Calculated properties

At the r²SCAN level, Sn in place of Ge or Si at the interface of PtSi(110) on Si0.5Ge0.5(111) (0.63×10¹⁴ per cm²) (remark: the Fermi level reaches a band edge; an idealized interface; this method failed its lab check) shows a change in n-type Schottky barrier height (doped − undoped) of 0.00 eV.

According to r²SCAN, interfacial O interstitial, CoSi2(110) on Si(110) (impurity sheet density 0.8×10¹⁴ cm⁻²) (remark: an idealized interface; this method failed its lab check) has a change in n-type Schottky barrier height (doped − undoped) of -0.01 eV.

According to r²SCAN, NiGe(101)/Ge(111) contact with P dopant atoms on interfacial Ge sites (impurity sheet density 0.9×10¹⁴ cm⁻²) (remark: an idealized interface; this method failed its lab check) has a change in n-type Schottky barrier height (doped − undoped) of 0.02 eV.

According to r²SCAN, germanium impurity on the Si site at the C49 TiSi2(010)/Si(001) interface (impurity sheet density 0.84×10¹⁴ cm⁻²) (remark: an idealized interface; this method failed its lab check) has a change in n-type Schottky barrier height (doped − undoped) of 0.01 eV.

At the r²SCAN level, PtSi(110) contact on Si0.5Ge0.5(111) with B at the Ge or Si site of the interface (impurity sheet density 1.25×10¹⁴ cm⁻²) (remark: the Fermi level reaches a band edge; an idealized interface; this method failed its lab check) shows a change in n-type Schottky barrier height (doped − undoped) of 0.00 eV.

At the r²SCAN level, Al in place of Ga or In at the interface of TiN(001) on In0.5Ga0.5As(001) (0.72×10¹⁴ per cm²) (remark: the Fermi level reaches a band edge; an idealized interface; this method failed its lab check on Si and Ge) shows a change in n-type Schottky barrier height (doped − undoped) of 0.01 eV.

At the HSE06 level, Al-doped CoSi2/Si(001) interface with a half-filled Co plane (Al on Si site) (impurity sheet density 1.69×10¹⁴ cm⁻²) (remark: an idealized interface; the same calculation in r2SCAN failed its lab check) shows a change in n-type Schottky barrier height (doped − undoped) of 0.03 eV.

At the HSE06 level, H as an interstitial at the interface of PtSi(110) on Si0.5Ge0.5(111) (1.25×10¹⁴ per cm²) (remark: another sort of site lies lower; the Fermi level reaches a band edge; an idealized interface; the same calculation in r2SCAN failed its lab check) shows a change in n-type Schottky barrier height (doped − undoped) of 0.00 eV.

At the HSE06 level, substitutional Zr on the Ti site at the Ti5Si3(10-11)/Si(001) interface (impurity sheet density 1.69×10¹⁴ cm⁻²) (remark: an idealized interface; the same calculation in r2SCAN failed its lab check) shows a change in n-type Schottky barrier height (doped − undoped) of -0.07 eV.

According to r²SCAN, Be_Ga substitutional defect at the interface between Au(001) and GaAs(001) (impurity sheet density 1.56×10¹⁴ cm⁻²) (remark: a nearly equal site gives another shift; an idealized interface; this method failed its lab check on Si and Ge) has a change in n-type Schottky barrier height (doped − undoped) of 0.28 eV.

At the HSE06 level, Er3Si5(11-21)/Si(001), Cl interstitial at the interface (impurity sheet density 1.69×10¹⁴ cm⁻²) (remark: another sort of site lies lower; a nearly equal site gives another shift; a coarse k-mesh; a lone dopant may differ; an idealized interface; the same calculation in r2SCAN failed its lab check) shows a change in n-type Schottky barrier height (doped − undoped) of -0.50 eV.

At the r²SCAN level, Sb in place of N at the interface of Pt(001) on GaN(0001) (0.71×10¹⁴ per cm²) (remark: a nearly equal site gives another shift; carriers limit the shift; an idealized interface; this method failed its lab check on Si and Ge) shows a change in n-type Schottky barrier height (doped − undoped) of -0.43 eV.

At the r²SCAN level, Se-for-N substitution at the Pt/GaN interface, Pt(001) on GaN(0001) (impurity sheet density 1.42×10¹⁴ cm⁻²) (remark: a lone dopant may differ; an idealized interface; this method failed its lab check on Si and Ge) shows a change in n-type Schottky barrier height (doped − undoped) of -0.22 eV.

According to r²SCAN, O interstitial at the C49-TiSi2(021)/Si(110) interface (impurity sheet density 1.19×10¹⁴ cm⁻²) (remark: another sort of site lies lower; an idealized interface; this method failed its lab check) has a change in n-type Schottky barrier height (doped − undoped) of -0.04 eV.

According to r²SCAN, ScSi(010)/Si(001) contact with B dopant atoms on interfacial Si sites (impurity sheet density 0.42×10¹⁴ cm⁻²) (remark: another sort of site lies lower; a nearly equal site gives another shift; the Fermi level reaches a band edge; an idealized interface; this method failed its lab check) has a change in n-type Schottky barrier height (doped − undoped) of 0.00 eV.

At the r²SCAN level, C in place of As at the interface of Pd(001) on GaAs(001) (1.56×10¹⁴ per cm²) (remark: an idealized interface; this method failed its lab check on Si and Ge) shows a change in n-type Schottky barrier height (doped − undoped) of 0.16 eV.

At the r²SCAN level, substitutional W on the Ti site at the Ti5Si3(0001)/Si(111) interface (impurity sheet density 1.95×10¹⁴ cm⁻²) (remark: an idealized interface; this method failed its lab check) shows a change in n-type Schottky barrier height (doped − undoped) of -0.03 eV.

At the r²SCAN level, nitrogen impurity on the Si site at the C49 TiSi2(010)/Si(001) interface (impurity sheet density 0.84×10¹⁴ cm⁻²) (remark: another sort of site lies lower; an idealized interface; this method failed its lab check) shows a change in n-type Schottky barrier height (doped − undoped) of 0.03 eV.

According to HSE06, TiSi(111)/Si(001) contact with B dopant atoms on interfacial Si sites (impurity sheet density 1.12×10¹⁴ cm⁻²) (remark: an idealized interface; the same calculation in r2SCAN failed its lab check) has a change in n-type Schottky barrier height (doped − undoped) of 0.04 eV.

According to r²SCAN, P in place of Ge or Si at the interface of PtSi(110) on Si0.5Ge0.5(111) (0.63×10¹⁴ per cm²) (remark: the Fermi level reaches a band edge; an idealized interface; this method failed its lab check) has a change in n-type Schottky barrier height (doped − undoped) of 0.00 eV.

At the HSE06 level, C in place of N at the interface of HfN(111) on GaN(0001) (2.85×10¹⁴ per cm²) (remark: carriers limit the shift; a lone dopant may differ; an idealized interface; the same calculation in r2SCAN failed its lab check on Si and Ge) shows a change in n-type Schottky barrier height (doped − undoped) of 0.12 eV.

According to r²SCAN, antimony replacing silicon at the interface between NiSi2(001) and Si(001) (impurity sheet density 0.84×10¹⁴ cm⁻²) (remark: the Fermi level reaches a band edge; an idealized interface; this method failed its lab check) has a change in n-type Schottky barrier height (doped − undoped) of -0.23 eV.

According to HSE06, Zn in place of Ga at the interface of Pt(001) on GaAs(001) (1.56×10¹⁴ per cm²) (remark: a coarse k-mesh; an idealized interface; the same calculation in r2SCAN failed its lab check on Si and Ge) has a change in n-type Schottky barrier height (doped − undoped) of 0.37 eV.

At the HSE06 level, carbon replacing silicon at the interface of C54 TiSi2(311) on Si(111) (impurity sheet density 1.3×10¹⁴ cm⁻²) (remark: another sort of site lies lower; a lone dopant may differ; an idealized interface; the same calculation in r2SCAN failed its lab check) shows a change in n-type Schottky barrier height (doped − undoped) of 0.04 eV.